{"compound": "bare (100) face of TiN vs. amorphous SiO2 with 4.1 OH per nm²", "system": "initial uptake of tris(cyclopentadienyl)lanthanum with no inhibitor, partial pressure of the precursor: 10 Pa", "method": "transition-state theory on rev-vdW-DF2//r2SCAN+rVV10 (no better than guessing on published processes)", "remark": "this method missed its lab check on sticking probabilities; first steps on ideal surfaces, not a film's selectivity; one patch of a glass that a learned potential made; the limits are for a further step that takes 1 s or no time; the slab has a lower form; this approach missed its lab check on selectivity; uptake on TiN(100) may be too high", "lower bound of log10 of the TiN(100)-to-SiO2 uptake-rate ratio at 150 °C": -6.3, "lower bound of log10 of the TiN(100)-to-SiO2 uptake-rate ratio at 250 °C": -6.0, "lower bound of log10 of the TiN(100)-to-SiO2 uptake-rate ratio at 350 °C": -5.7, "upper bound of the log10 uptake-rate ratio of TiN(100) to SiO2 at 150 °C": 0.0, "upper bound of the log10 uptake-rate ratio of TiN(100) to SiO2 at 250 °C": -0.1, "upper bound of the log10 uptake-rate ratio of TiN(100) to SiO2 at 350 °C": -0.3}